Simulation summary

* ordered NbW0.5Mo0.5 in Cmmm: PET-MAD-S 1.6 (machine-learned potential) volume per atom 16.9 Å3/atom
* LiI in Fm-3m, (110) surface, 4.3 Å film: PBE mean nearest-neighbour (NN) spacing 2.691 Å, z_max − z_min of the slab's atomic positions 2.467 Å, shortest interatomic contact 2.691 Å
* GeHfSiO6 in P1: PBEsol E_f -2.64 eV per atom
* FeNi2 in Pmmm, (110) surface, 6.0 Å film: PBEsol mean nearest-neighbour (NN) spacing 2.428 Å, z_max − z_min of the slab's atomic positions 4.006 Å, shortest interatomic contact 2.419 Å
* MgCd2O3 in P-3m1, (10-10) surface, 11.2 Å film: PBE mean nearest-neighbour (NN) spacing 2.164 Å, z_max − z_min of the slab's atomic positions 10.11 Å, shortest interatomic contact 1.977 Å
* Al4B2O in Cm: WC DOS near E_F (about ±0.4 eV) 0.090 states/eV per atom
* RhCuAl4 in I422, (100) surface, 9.1 Å film: PBEsol (remark: doubtful) DOS near E_F (about ±0.2 eV) 0.395 states/eV per atom
* GeSi2N4 in Cc: vdW-DF-cx (remark: doubtful: it includes the strain energy of another functional's geometry) E_f -0.89 eV per atom
* osmium diantimonide, (100)-cut slab, around 9 angstroms thick, outermost antimony swapped out for bismuth: r2SCAN workfunction 4.39 eV
* TiPtSe3Te in Cm, sheet, 2 layers: PBE+D3(BJ) energy of cleavage 0.52 J/m²
* lithium metal, (11-20)-cut slab, around 8 angstroms thick, outermost lithium swapped out for silver: LDA workfunction 4.33 eV
* Sc3InN4 in R-3m, (11-20) surface, 6.5 Å film: PBE surface energy σ 2.09 J/m²
* Pb3STe2 (10-10) surface in P-3m1, slab thickness = 15.6 Å: HSE03 EA 3.99 eV
* anatase-type zirconium dioxide (001) surface, slab thickness = 5.3 Å: PBEsol surface energy σ 1.22 J/m²; vs experiment: ZrO2 (amorphous): mean surface energy 0.5 J/m² (surface in air, drop solution calorimetry)
* Al2Cu in P-3m1, neutral point defect Vac_Cu, 27-atom simulation cell, Al-rich chemical potentials: MACE-MPA-0 (machine-learned potential) ΔE_f 0.50 eV
* platinum disulfide in P-3m1, ultrathin sheet, thickness of 2 layers: optB88-vdW theoretical direct gap E_g,dir 1.351 eV
* Pd2Te2SeS in Pm, point defect I_Se, substituted fraction x = 1/4: rev-vdW-DF2 (remark: doubtful: it includes the strain energy of another functional's geometry) substitution energy 0.24 eV
* hcp lead (0001) surface in P63/mmc, slab thickness = 14.6 Å: r2SCAN workfunction 3.82 eV; vs experiment: Pb (Fm-3m): work function 4.1 eV (approximate value, photoelectric)
* Ca3CdF8 in Pm-3m: PBE average high-frequency dielectric constant 2.393, static refractive index n(0) averaged over directions 1.547, birefringence n_∥ − n_⊥ relative to the optic axis 0.000
* Cr3B4 (100) surface in Immm, slab thickness = 5.8 Å: r2SCAN (remark: doubtful) theoretical bandgap 0.00 eV; vs experiment: bulk Cr3B4 (Immm): band gap 0 eV (metallic, no gap)
* CaF2-type nickel disilicide (111) surface, slab thickness = 15.6 Å: PBEsol DOS near E_F (about ±0.2 eV) 0.317 states/eV per atom
* indium nitride (11-20) surface, slab thickness = 3.5 Å: LDA surface energy σ 1.40 J/m²
* Hf2TiZr3N4 in Cm: PBE (remark: doubtful: it includes the strain energy of another functional's geometry) E_f -1.34 eV per atom
* boron nitride, point defect Si_B in a sheet, substituted fraction x = 1/16: PBE M_tot per cell 1 μB, maximum spin magnetic moment on a single atom 0.242 μB
* ordered CoSi0.25Ge0.75 (010) surface in Cm, slab thickness = 9.1 Å: PBE workfunction 4.66 eV
* LaCu2Sn2 in P4/nmm, point defect Sb_Sn (5-fold site), 12.5% Sb substitution: PBEsol DOS near E_F (about ±0.4 eV) 0.320 states/eV per atom
* Hf5GaSn3 in P63/mcm: PBEsol DOS near E_F (about ±0.4 eV) 0.551 states/eV per atom
* MgBe5B4O12 in P2/m: PW91 (remark: doubtful: it includes the strain energy of another functional's geometry) E_f -2.47 eV per atom
* FeCuIr4Se8 in F-43m, neutral point defect Fe_Ir, 28 atoms per supercell, pure elements as reference: PBE (remark: not the ground state) ΔE_f 0.26 eV
* ordered Ta0.5Nb0.5Te2 in P-6m2, neutral point defect Vac_Ta, 24 atoms per supercell, pure elements as reference: LDA (remark: doubtful: it includes the strain energy of another functional's geometry) ΔE_f 2.06 eV
* HfTiNb4Mn2P4 in Pm: r²SCAN+rVV10 net magnetic moment μ 0.40 μB/atom
* WCoSi (100) surface in Pnma, slab thickness = 12.0 Å: PW91 (remark: doubtful: it includes the strain energy of another functional's geometry) surface energy σ 3.08 J/m²